First-principles data

LDA predicts that Be2CuGaS4 [I-42m] has a calculated band gap of 2.06 eV.

LDA predicts that a N atom occupying a S lattice site in MoSTe [No. 186] (1-in-8 replacement) (remark: doubtful: it includes the strain energy of another functional's geometry) has a substitution energy E_sub of 1.50 eV.

r²SCAN+D3(BJ)-ATM predicts that a (100)-oriented surface of CaCuAl [No. 62] (film 3.5 angstroms in thickness) has an electron work function of 3.08 eV.

BLYP gives a neutral vacancy on the Ga sublattice in MgRhGa [No. 157] (27-atom simulation cell) a DOS near EF (about ±0.4 eV) of 0.411 states/eV per atom.

PBEsol gives a neutral vacancy on the Al sublattice (site 1 of 2) in Co2NiCuAl4 [No. 38] (32-atom supercell, elemental reference states) a ΔEf of 1.52 eV.

PBEsol gives CoNi5 [No. 10] a DOS near EF (about ±0.4 eV) of 1.368 states/eV per atom, a spin polarization near the Fermi level of -68.67 % and a max. atomic spin moment ms of 1.705 μB.

r2SCAN predicts that CoPSe [Pbca] has a G_VRH of 113.5 GPa, a Young's modulus (Voigt–Reuss–Hill average) of 267.1 GPa, a Poisson's ratio (Voigt–Reuss–Hill average) of 0.177, a longitudinal sound velocity vl (polycrystalline) of 6.746 km s⁻¹, a polycrystalline shear wave velocity of 4.226 km s⁻¹ and a ΘD (elastic) of 565.5 K.

HSE06 gives the (11-20) surface of MgZn3Te4 [P3m1] (8.7 Å film) a surface formation energy of 0.24 J/m².

MS0 predicts that the (100) surface of HgZn4S4Se [Imm2] (7.8 Å film) has an IP of 5.79 eV.

r2SCAN gives a neutral vacancy on the Pt sublattice (next to 4 Al and 8 Pt) in ZrPt6Al [No. 123] (32-atom supercell, elemental reference states) a ΔEf of 1.54 eV.

HSE06 gives Na substituting for Ba in BaCoSO [P21/m] (1 in 8) a substitution energy E_sub of 3.34 eV.

HISS predicts that the (110) surface of Ti3Au5 [P4/mmm] (4.8 Å film) (remark: doubtful: it includes the strain energy of another functional's geometry) has a surface formation energy of 1.13 J/m².

TM predicts that BaSrFe4Se8 [No. 83] (remark: not the ground state) has a DOS near EF (about ±0.4 eV) of 0.484 states/eV per atom, a spin polarization near the Fermi level of 73.84 % and a max. atomic spin moment ms of 2.636 μB.

PBEsol predicts that Sc4PtAu2Zn [No. 166] has a ΔHf of -0.83 eV atom⁻¹.

HSE06 gives a neutral vacancy on the Cu sublattice in Ti4Cu3O12 [No. 204] (38-atom supercell, elemental reference states) (remark: doubtful: it includes the strain energy of another functional's geometry) a ΔEf of 3.24 eV.

LDA predicts that Ge substituting for Au in NbAu2 [P6/mmm] (1 in 18) has a DOS near EF (about ±0.4 eV) of 0.593 states/eV per atom.

r²SCAN+D3(BJ) gives Hf2VS4Te2 [No. 12] an average distance between Hf and its 3 nearest neighbours of 2.449 Å.

r2SCAN gives the (11-20) surface of NiSnSb2 [P3m1] (6.1 Å film) an electron work function of 4.60 eV.

r²SCAN+rVV10 gives LaBiO2Br2 [No. 99] a calculated band gap of 2.50 eV.

PBEsol predicts that a (11-20)-oriented surface of Ga3AlN4 [No. 160] (film 7.9 angstroms in thickness) has a surface formation energy of 2.06 J/m².

PET-OMAD-S (machine-learned potential) gives MgPd6Zn5 [No. 65] a lowest zone-center optical phonon frequency (negative if imaginary) of 93.52 cm-1.

DD-r²SCANH gives a Cl atom occupying an O lattice site (site 3 of 5) in SrBiVO5 [No. 2] (1-in-20 replacement) (remark: doubtful) a calculated largest Eg near the Fermi energy of 2.684 eV.

HSE06 gives LaZnPS [No. 166] an electron effective mass of 0.22 m₀.

r²SCAN+D3(BJ) gives a sheet of CdAt2 [No. 164] (N = 2 layers) a cleavage energy of 0.22 J/m².